First-principles data

ωB97M-V//ωB97X-D3(BJ) run on gaseous SnH2, name: tin dihydride finished: Sn 5p character of the orbital vacated on vertical ionization = 54 %, H 1s character of the orbital vacated on vertical ionization = 22 %, Sn 5s character of the orbital vacated on vertical ionization = 22 %, RMS radius of the vertically ionized orbital = 1.8 Å
ωB97M-V//ωB97X-D3(BJ) run on gaseous SnMe(OMe), name: methoxo(methyl)tin finished: Sn 5p character of the orbital vacated on vertical ionization = 33 %, C 2p character of the orbital vacated on vertical ionization = 23 %, Sn 5s character of the orbital vacated on vertical ionization = 21 %, O 2p character of the orbital vacated on vertical ionization = 13 %, RMS radius of the vertically ionized orbital = 1.9 Å
ωB97M-V//ωB97X-D3(BJ) run on gaseous SnH2Me, name: dihydrido(methyl)tin finished: Sn 5p character of the orbital vacated on vertical ionization = 69 %, Sn 5s character of the orbital vacated on vertical ionization = 12 %, H 1s character of the orbital vacated on vertical ionization = 10 %, C 2p character of the orbital vacated on vertical ionization = 5 %, RMS radius of the vertically ionized orbital = 1.8 Å
ωB97M-V//ωB97X-D3(BJ) run on gaseous Sn(OAc), name: (acetato)tin finished: Sn 5p character of the orbital vacated on vertical ionization = 95 %, RMS radius of the vertically ionized orbital = 1.9 Å
ωB97M-V//ωB97X-D3(BJ) run on gaseous SnH2(NMe2), name: (dimethylamido)dihydridotin (remark: spin-contaminated) finished: Sn 5p character of the orbital vacated on vertical ionization = 57 %, Sn 5s character of the orbital vacated on vertical ionization = 17 %, H 1s character of the orbital vacated on vertical ionization = 14 %, N 2p character of the orbital vacated on vertical ionization = 8 %, RMS radius of the vertically ionized orbital = 1.8 Å
ωB97M-V//ωB97X-D3(BJ) run on gaseous Sn(iPr)(NMe2), name: (dimethylamido)(isopropyl)tin finished: Sn 5p character of the orbital vacated on vertical ionization = 40 %, C 2p character of the orbital vacated on vertical ionization = 33 %, Sn 5s character of the orbital vacated on vertical ionization = 14 %, H 1s character of the orbital vacated on vertical ionization = 8 %, RMS radius of the vertically ionized orbital = 2.1 Å
ωB97M-V//ωB97X-D3(BJ) run on gaseous SnH2I, name: dihydridoiodotin finished: Sn 5p character of the orbital vacated on vertical ionization = 53 %, I 5p character of the orbital vacated on vertical ionization = 19 %, Sn 5s character of the orbital vacated on vertical ionization = 14 %, H 1s character of the orbital vacated on vertical ionization = 11 %, RMS radius of the vertically ionized orbital = 2.0 Å